Simulation summary

| Crystal | Space group | Functional | Remark | Result | experiment |
|---|---|---|---|---|---|
| C12H7N2O7Pr | Cc | r2SCAN+rVV10 | 4f levels left out | E above hull 186 meV atom⁻¹; volumetric mass density 2.47 g cm⁻³ | - |
| BiSbTe3 | R3m | r2SCAN+rVV10 | - | Pugh ratio (K/G) 1.57; longitudinal wave speed cL 2.82 km/s; S-wave velocity VS 1.66 km/s; average sound velocity 1.84 km/s; θ_Debye 169 K; minimal lattice thermal conductivity (k_min) 0.33 W m-1 K-1 | - |
| Zr6SiBi2 | P-62m, No. 189 | DFT-r2SCAN | - | ε2^inter(0.5 eV) 27; ε2^inter(0.75 eV) 33; ε2^inter(1 eV) 34; ε2^inter(1.25 eV) 38; ε2^inter(1.5 eV) 31; ε2^inter(2 eV) 24 | - |
| MgZrPt2Bi2 | I-42d | DFT-r2SCAN | - | principal EFG component Vzz at the Mg site 0.09 ×10²¹ V/m²; Mg quadrupolar asymmetry parameter ηQ 0.00; magnitude of the Mg quadrupole coupling constant 0.455 MHz; maximum magnesium nuclear quadrupole resonance (NQR) frequency 0.137 MHz; principal EFG component Vzz at the Zr site -0.65 ×10²¹ V/m²; Zr quadrupolar asymmetry parameter ηQ 0.00 | - |
| Y8PtGe3Te4 | R-3m | r2SCAN+rVV10 | - | 4d-projected electron count per Y site in the occupied bands 2.0; DOS-weighted average of E − EF over occupied Y 4d states -2.75 eV; 5d-projected electron count per Pt site in the occupied bands 9.1; DOS-weighted average of E − EF over occupied Pt 5d states -3.65 eV; 4s-projected electron count per Ge site in the occupied bands 1.4; DOS-weighted average of E − EF over occupied Ge 4s states -8.15 eV | - |
| CsKAsP2 | Fmmm | r2SCAN+rVV10 shifted to the HSE06 gap | - | real part of the refractive index for E ∥ a at 589 nm 2.39; refractive index along the b axis at 589 nm 2.09; n (E ∥ c, λ = 589 nm) 3.78 | - |
| Rb3AcNb2O8 | P-3m1, No. 164 | DFT-r2SCAN | - | energy spacing of the two uppermost valence bands 0.00 eV | - |
| Cs2NpBr6 | Fm-3m, No. 225 | r2SCAN+rVV10 | - | single-crystal elastic constant C11 21.9 GPa; single-crystal elastic constant C12 11.5 GPa; single-crystal elastic constant C44 9.7 GPa | - |
| Zr2Si2TeS | P4mm, No. 99 | DFT-r2SCAN | - | 4d-projected electron count per Zr site in the occupied bands 3.1; DOS-weighted average of E − EF over occupied Zr 4d states -3.02 eV; 3p-projected electron count per Si site in the occupied bands 2.8; 5s-projected electron count per Te site in the occupied bands 1.7; DOS-weighted average of E − EF over occupied Te 5s states -11.64 eV; 5p-projected electron count per Te site in the occupied bands 4.3 | - |
| Sr2AgAu4Zn3 | P-4m2 | DFT-r2SCAN | - | real permittivity ε′ at 633 nm -13; dielectric loss factor ε″ at 633 nm wavelength 15 | - |
| BaCaRh2In4 | Amm2, No. 38 | DFT-r2SCAN | - | g(EF) 0.46 per eV per atom | - |
| HfNi5P4 | Immm, No. 71 | DFT-r2SCAN | - | mean net atomic charge of Hf from Bader analysis 1.83 e; mean net atomic charge of Ni from Bader analysis 0.13 e; mean net atomic charge of P from Bader analysis -0.62 e | - |
| HfTiCN | R3m, No. 160 | DFT-r2SCAN | - | magnitude of the N quadrupole coupling constant 0.146 MHz; maximum nitrogen nuclear quadrupole resonance (NQR) frequency 0.110 MHz | - |
| Bi14Mo5O36 | C2, No. 5 | DFT-r2SCAN | - | energy spacing of the two uppermost valence bands 0.00 eV | - |
| defect zinc-blende Si3P4 | - | DFT-r2SCAN | - | G-modulus 61.6 GPa; E 146 GPa; Poisson coefficient 0.19; volumetric mass density 2.63 g cm⁻³; incompressibility K 78.4 GPa; universal elastic anisotropy index 0.38 | - |
| Sm2O3 | C2/m | DFT-r2SCAN | 4f levels left out | volumetric mass density 7.74 g cm⁻³ | density = 7.43 g/cm³ (monoclinic) |